First-principles data

Q: What does r2SCAN+U give for cubic Ba2FeSnO6 (space group Fm-3m, cubic)?
A: The mean atomic volume is 13.3 Å³ per atom.